{"compound": "an isolated pair of neutral Ca and Zr atoms", "system": "lowest electronic state found, positive if the Zr end is positive", "method": "scalar-relativistic r2SCAN", "permanent dipole moment (PDM) at R = 0.25 Å [D]": 2.12, "permanent dipole moment (PDM) at R = 0.3 Å [D]": 1.18, "permanent dipole moment (PDM) at R = 0.35 Å [D]": 2.59, "permanent dipole moment (PDM) at R = 0.4 Å [D]": 1.74, "permanent dipole moment (PDM) at R = 0.45 Å [D]": 1.37, "permanent dipole moment (PDM) at R = 0.5 Å [D]": 1.24}
{"compound": "gaseous Hf(MeCp)Et3", "method": "PBE0-D3(BJ)", "total dipole moment [D]": 1.31, "energy of the highest-lying occupied molecular orbital [eV]": -6.51, "calculated HOMO-LUMO energy gap [eV]": 5.88, "zero point energy [kJ mol⁻¹]": 791.6, "absolute entropy at 298 K (standard state) [J/(mol K)]": 588, "harmonic frequency of the mode with the highest IR intensity [cm^-1]": 3017}
{"compound": "gaseous NbO", "system": "name: niobium monoxide", "method": "ωB97M-V without VV10//ωB97X-D3(BJ)", "permanent electric dipole moment [D]": 3.70}
{"compound": "gaseous GeMe3(SMe)", "system": "name: (methanethiolato)trimethylgermane", "method": "ωB97M-V without VV10//ωB97X-D3(BJ)", "permanent electric dipole moment [D]": 1.86}
{"compound": "gaseous In2(C6H12NO)2(Me)4 (C6H12NO has SMILES CC([O-])=NC(C)(C)C)", "system": "from the crystal with space group P-1, hypothetical packing copied from the Al analogue", "method": "rev-vdW-DF2", "dipole moment magnitude [D]": 0.91, "harmonic wavenumber of the lowest-frequency vibrational mode [cm^-1]": 11, "average length of the In–N bonds [Å]": 2.383, "average length of the In–O bonds [Å]": 2.350, "average length of the In–C bonds [Å]": 2.164}
{"compound": "gaseous [InEtCl2]2", "method": "PBE0-D3(BJ)", "total dipole moment [D]": 0.05, "energy of the highest-lying occupied molecular orbital [eV]": -8.00, "calculated HOMO-LUMO energy gap [eV]": 6.44, "zero point energy [kJ mol⁻¹]": 354.6, "absolute entropy at 298 K (standard state) [J/(mol K)]": 581, "harmonic frequency of the mode with the highest IR intensity [cm^-1]": 231}
{"compound": "gaseous OsI2", "system": "name: osmium diiodide", "method": "ωB97M-V without VV10//ωB97X-D3(BJ)", "permanent electric dipole moment [D]": 0.00}
{"compound": "isolated neutral N–S diatomic system", "system": "lowest electronic state found, positive when S carries the partial positive charge", "method": "scalar-relativistic r2SCAN", "permanent dipole moment (PDM) at R = 0.1 Å [D]": 3.79, "permanent dipole moment (PDM) at R = 0.125 Å [D]": 3.64, "permanent dipole moment (PDM) at R = 0.15 Å [D]": 3.53, "permanent dipole moment (PDM) at R = 0.2 Å [D]": -3.80, "permanent dipole moment (PDM) at R = 0.25 Å [D]": -3.99, "permanent dipole moment (PDM) at R = 0.3 Å [D]": -4.12}
{"compound": "an isolated pair of neutral Be and Zr atoms", "system": "lowest electronic state found, positive if the Zr end is positive", "method": "scalar-relativistic r2SCAN", "permanent dipole moment (PDM) at R = 0.35 Å [D]": 0.21, "permanent dipole moment (PDM) at R = 0.4 Å [D]": 0.22, "permanent dipole moment (PDM) at R = 0.45 Å [D]": 1.13, "permanent dipole moment (PDM) at R = 0.5 Å [D]": 1.47, "permanent dipole moment (PDM) at R = 0.6 Å [D]": 2.24, "permanent dipole moment (PDM) at R = 0.7 Å [D]": 2.99}
{"compound": "isolated neutral Si–I diatomic system", "system": "lowest electronic state found, positive when I carries the partial positive charge", "method": "scalar-relativistic r2SCAN", "permanent dipole moment (PDM) at R = 1.2 Å [D]": 3.00, "permanent dipole moment (PDM) at R = 1.3 Å [D]": 2.84, "permanent dipole moment (PDM) at R = 1.4 Å [D]": 2.76, "permanent dipole moment (PDM) at R = 1.5 Å [D]": 2.72, "permanent dipole moment (PDM) at R = 1.6 Å [D]": 2.65, "permanent dipole moment (PDM) at R = 1.8 Å [D]": 2.30}
{"compound": "gaseous W(C12H18)(CO)3 (C12H18 has SMILES Cc1c(C)c(C)c(C)c(C)c1C)", "system": "from the crystal with space group Pbca, 8 formula units per primitive cell, hypothetical packing copied from the Cr analogue", "method": "rev-vdW-DF2", "dipole moment magnitude [D]": 8.07, "average length of the W–C bonds [Å]": 2.235}
{"compound": "gaseous SiMe3(CH2tBu)", "method": "PBE0-D3(BJ)", "total dipole moment [D]": 0.04, "energy of the highest-lying occupied molecular orbital [eV]": -7.77, "calculated HOMO-LUMO energy gap [eV]": 7.49, "zero point energy [kJ mol⁻¹]": 684.6, "absolute entropy at 298 K (standard state) [J/(mol K)]": 476, "harmonic frequency of the mode with the highest IR intensity [cm^-1]": 856}
{"compound": "gaseous Mo2Cl10", "system": "from the crystal with space group P-1, 1 formula unit per primitive cell", "method": "rev-vdW-DF2", "dipole moment magnitude [D]": 0.00, "harmonic wavenumber of the lowest-frequency vibrational mode [cm^-1]": 39, "average length of the Mo–Cl bonds [Å]": 2.356}
{"compound": "gaseous RhH(CO)4", "method": "PBE0-D3(BJ)", "dipole moment (magnitude) [D]": 0.58, "highest occupied molecular orbital (HOMO) level [eV]": -7.51, "calculated HOMO–LUMO energy gap [eV]": 6.44, "zero-point vibration energy [kJ mol⁻¹]": 104.8, "standard molar entropy S°_m(298 K) [J/(mol K)]": 417}
{"compound": "isolated neutral P–In diatomic system", "system": "lowest electronic state found, positive when In carries the partial positive charge", "method": "scalar-relativistic r2SCAN", "permanent dipole moment (PDM) at R = 0.25 Å [D]": -1.75, "permanent dipole moment (PDM) at R = 0.3 Å [D]": -1.13, "permanent dipole moment (PDM) at R = 0.35 Å [D]": -1.67, "permanent dipole moment (PDM) at R = 0.4 Å [D]": -1.64, "permanent dipole moment (PDM) at R = 0.45 Å [D]": -0.39, "permanent dipole moment (PDM) at R = 0.5 Å [D]": 0.67}
{"compound": "gaseous MnF2", "system": "name: manganese difluoride", "method": "ωB97M-V without VV10//ωB97X-D3(BJ)", "permanent electric dipole moment [D]": 0.00}
{"compound": "isolated neutral H–B diatomic system", "system": "lowest electronic state found, positive when B carries the partial positive charge", "method": "scalar-relativistic r2SCAN", "permanent dipole moment (PDM) at R = 0.05 Å [D]": 0.00, "permanent dipole moment (PDM) at R = 0.07 Å [D]": 0.02, "permanent dipole moment (PDM) at R = 0.1 Å [D]": 0.07, "permanent dipole moment (PDM) at R = 0.125 Å [D]": 0.16, "permanent dipole moment (PDM) at R = 0.15 Å [D]": 0.29, "permanent dipole moment (PDM) at R = 0.2 Å [D]": 0.56}
{"compound": "gaseous InH3(PMe3)", "system": "name: trihydrido(trimethylphosphine)indium", "method": "ωB97M-V without VV10//ωB97X-D3(BJ)", "permanent electric dipole moment [D]": 5.97}
{"compound": "isolated neutral Rb–Pt diatomic system", "system": "lowest electronic state found, positive when Pt carries the partial positive charge", "method": "scalar-relativistic r2SCAN", "permanent dipole moment (PDM) at R = 1.4 Å [D]": -3.60, "permanent dipole moment (PDM) at R = 1.5 Å [D]": -4.03, "permanent dipole moment (PDM) at R = 1.6 Å [D]": -4.46, "permanent dipole moment (PDM) at R = 1.8 Å [D]": -5.25, "permanent dipole moment (PDM) at R = 2 Å [D]": -5.96, "permanent dipole moment (PDM) at R = 2.2 Å [D]": -6.64}
{"compound": "gaseous CrO2H2", "system": "name: dihydridodioxochromium", "method": "ωB97M-V without VV10//ωB97X-D3(BJ)", "permanent electric dipole moment [D]": 2.08}
{"compound": "gaseous Zr(NiPr2)4", "method": "PBE0-D3(BJ)", "total dipole moment [D]": 0.54, "energy of the highest-lying occupied molecular orbital [eV]": -5.45, "calculated HOMO-LUMO energy gap [eV]": 5.14, "zero point energy [kJ mol⁻¹]": 2048.7, "absolute entropy at 298 K (standard state) [J/(mol K)]": 947, "harmonic frequency of the mode with the highest IR intensity [cm^-1]": 3053}
{"compound": "gaseous SiF2(NH3)", "system": "name: amminedifluorosilicon", "method": "ωB97M-V without VV10//ωB97X-D3(BJ)", "permanent electric dipole moment [D]": 5.15}
{"compound": "gaseous Se(SiH3)2", "system": "name: bis(silyl)selenium", "method": "ωB97M-V without VV10//ωB97X-D3(BJ)", "permanent electric dipole moment [D]": 0.75}
{"compound": "gaseous TiH2Cl2", "system": "name: dichlorodihydridotitanium", "method": "ωB97M-V without VV10//ωB97X-D3(BJ)", "permanent electric dipole moment [D]": 0.28}